Calculated properties

optB88-vdW//rev-vdW-DF2 predicts that the reaction RuOF4* + H* → RuOF3* + HF* on Ru(0001) precovered with 11.8 H per nm² (1.02 nm² cell) (remark: the same calculation in rev-vdW-DF2 missed its lab check on clean surfaces' barriers; the barrier may be too low, as DFT didn't follow the whole path; DFT didn't follow the whole path) has an Ea relative to separately adsorbed reactants of 0.90 eV. r²SCAN+rVV10//rev-vdW-DF2 predicts that the reaction MoCp(CO)2(NO)* + O* → MoCp(CO)(NO)* + CO2* on Mo(110) precovered with 4.6 O per nm² (1.75 nm² cell) (remark: the same calculation in rev-vdW-DF2 missed its lab check on clean surfaces' barriers; the barrier may be too high, as the path starts above the reactants' lowest state) has an Ea relative to separately adsorbed reactants of 3.26 eV.